Simulation summary

| crystal | space group | case | method | Voronoi spin population of the atom [electrons] |
|---|---|---|---|---|
| diamond cubic silicon | Fd-3m | Pt_Si–C_i center, charge +1, spin 1/2, about Cs symmetry, nucleus: Si with 4 Si at 2.34 to 2.36 Å, 3.19 Å from the atom with the most spin, mean of 2 alike | r2SCAN on HSE06 geometries | 0.034 |
| 4H-silicon carbide | - | Ge_Si–Vac_C center, 4H polytype, charge +1, spin 1/2, on the hexagonal site of Si and the quasi-cubic site of C, about Cs symmetry, nucleus: C with 4 Si at 1.85 to 1.89 Å, 1.85 Å from the atom with the most spin, mean of 2 alike | r2SCAN on HSE06 geometries | 0.030 |
| alpha-quartz silica | P3221 | O_i, charge -1, spin 1/2, about C1 symmetry, nucleus: Si with 5 O at 1.64 to 1.80 Å, 1.7 Å from the atom with the most spin | r2SCAN on HSE06 geometries | -0.013 |
| monoclinic HfO2 | P21/c | vacancy of O next to a vacancy of O, charge +1, spin 1/2, on the O site with 4 Hf at a mean 2.20 Å and the O site with 3 Hf at a mean 2.08 Å, about C1 symmetry, nucleus: Hf with 5 O at 2.03 to 2.23 Å, 3.43 Å from the atom with the most spin | PBEsol on HSE06 geometries | 0.202 |